DFT results

When LiGaCl4 in I-4 (external pressure of 2 GPa) is calculated with HSE06, the lattice constant a is 5.257 Å and the density is 2.564 g/cm³. When WCu5 in Amm2 is calculated with r2SCAN, the lattice constant a is 4.254 Å, the lattice constant b is 2.520 Å, the lattice constant c is 13.88 Å, the density is 11.20 g/cm³, the mean distance to the nearest neighbour is 2.520 Å and the shortest distance from W to its first shell of neighbours is 2.520 Å.